Simulation summary

We ran r2SCAN+rVV10 on RhSnS₄ (C2/m) and found that its calculated bandgap in the monolayer limit is 0.00 eV.
We ran r²SCAN on Y₃Rh₂AgIn₃ (11-21) (P-62m) (outermost layer Ag, subsurface In) and found that its E_vac − EF is 4.0 eV.
When a dilute Y solute in Ru5Si3 (Pbam) is calculated with r²SCAN (remark: it replaces Si), the solution energy at the solubility limit is 2.66 eV and the volume change is 12.8 Å³ per solute atom.
We ran r²SCAN on CuHg₂GaS₄ (I-4) and found that its E_above_hull is 17 meV per atom, its cohesive energy Ec is 2.89 eV/atom, its crystallographic density Dx is 6.26 g/cm^3 and its formation enthalpy with spin-orbit coupling is -0.466 eV/atom.
When the (001) surface plane of strontium selenite (SrSeO₃) (P2₁/m) (outermost layer O, subsurface Se, from the bulk band edges) is calculated with r²SCAN, the electron affinity (EA) is 1.6 eV.
We ran r²SCAN on a neutral arsenic-site vacancy in hafnium diarsenide (HfAs₂) (Pnma) (4c site (0.12, 0.25, 0.46), under As-rich conditions) and found that its formation energy E_f is 0.8 eV.
We ran r2SCAN+U on a neutral Cr vacancy in BaCrF6 (C2/m) (Cr-rich) and found that its change in total magnetic moment is 0.0 μ_B.
When ZrCu₅ (111) (F-43m) (outermost layer a half layer of Cu, subsurface Cu and Zr and, on the other side, outermost layer a half layer of Cu, subsurface 3 Cu) is calculated with r²SCAN, the mean surface excess energy per unit area is 1.81 J m-2 and the mean surface stress (fxx + fyy)/2 (tension positive) is 1.1 N/m.
We ran r2SCAN+rVV10 on InSn₂SbSe₅ (Cmc2₁) and found that its formation energy per atom is -0.4 eV/atom.
We ran r2SCAN with HSE06 band edges on interstitial hydrogen in RbGaCr₂O₈ (C2/m) and found that its number of unpaired electrons in the +1 charge state is 0.00, its number of unpaired electrons in the 0 charge state is 1 and its number of unpaired electrons in the -1 charge state is 2.
When Ag₂PdF₄ (301) (I4/mmm) (outermost layer 2 F (out of AgF₂), subsurface Ag (out of AgF₂) and Pd) is calculated with r²SCAN, the surface energy σ is 0.3 J m-2.
We ran r2SCAN+rVV10 on the (101) surface of Ag2CdSiTe4 (I-42m) (ending in half a plane of Cd over Te) and found that its mean surface excess energy per unit area is 0.41 J m-2 and its mean surface stress (fxx + fyy)/2 (tension positive) is 0.0 N/m.
We ran r²SCAN on the (10-11) surface of Sr2Ni3CuSi2 (P3m1) (ending in Si over Ni) and found that its E_vac − EF is 4.0 eV.
When the random-alloy phase of BaSn₀.₂₅Mo₀.₇₅O₃ (P4/mmm) is calculated with r2SCAN+U, the V/N is 14 A^3/atom.
We ran r2SCAN with HSE06 band edges on a sodium-for-barium substitution in Ba(PF₆)F (P-1) (remark: further charges may be stable) and found that its number of unpaired electrons in the 0 charge state is 1 and its number of unpaired electrons in the -1 charge state is 0.00.
When BaAu₂SiTe₄ (001) (I222) (outermost layer AuTe₂, subsurface BaSi) is calculated with r2SCAN+rVV10, the surface relaxation Δz of the outer Au atoms (relative to the slab center, outward positive) is 0.02 angstrom and the surface relaxation Δz of the outer Te atoms (relative to the slab center, outward positive) is 0.10 angstrom.
We ran r2SCAN with HSE06 band edges on an iron-for-zinc substitution in ordered Hg₀.₅Zn₀.₅S (Cm) (Wyckoff position 2a at (0.49, 0, 0.48), chemical potentials most favourable to the defect) (remark: further charges may be stable) and found that its defect formation energy at mid-gap is 0.06 eV.
We ran r²SCAN on Magnéli phase V₆O₁₁ (102) (outermost layer V₂O₂, subsurface O) and found that its E_vac − EF is 4.7 eV.
We ran r2SCAN with HSE06 band edges on F vacancy in KBOF2 (P21/c) (site 4e at 0.49 0.65 0.07) (remark: further charges may be stable) and found that its zero-phonon energy for hole capture at a centre of charge 0 is 5.88 eV, its Franck-Condon shift dFC for capture of a hole by a center of charge 0 is 2.77 eV, its mean energy of the phonons coupled to hole capture by a centre of charge 0 is 93 meV, its lower bound to the Huang-Rhys S factor for hole capture at a centre in charge state 0 is 29.6, its ΔEb (classical, nonradiative hole capture, q = 0) is 0.88 eV and its luminescence band maximum for radiative capture of a hole by the defect with charge 0 is 3.11 eV.
We ran r²SCAN on ordered Sn₀.₂₅Ge₀.₇₅O₂ (010) (Immm) (outermost layer 2 O, subsurface SnGe₃O₄) and found that its surface relaxation Δz of the outer O atoms (relative to the slab center, outward positive) is 0.04 angstrom.
When the (10-11) surface of 3R-AgNiO2 (R-3m) (ending in Ag over O and, on the other side, ending in O over Ni) is calculated with r²SCAN, the mean surface excess energy per unit area is 1.47 J m-2 and the mean surface stress (fxx + fyy)/2 (tension positive) is 2.4 N/m.
When ZrVO₄ (010) (P2/c) (outermost layer 2 O, subsurface Zr) is calculated with r2SCAN+U, the local magnetic moment of the topmost V atoms is 0.72 μ_B.
We ran r2SCAN+rVV10 on C₂₈H₂₂CuN₈O₆ (010) (P-1) (outermost layer a half layer of H, subsurface H) and found that its surface energy σ is 0.2 J m-2.
We ran r2SCAN+rVV10 with HSE06 band edges on ordered Mg₀.₈Zn₀.₂Se (R3m) and found that its n-type pinning energy below the conduction band minimum is -0.20 eV.